Calculations on ZnRhSr (space group Imma, no. 74) with optB86b-vdW yield an average DOS within approximately ±0.2 eV of the Fermi level of 0.476 states/eV per atom.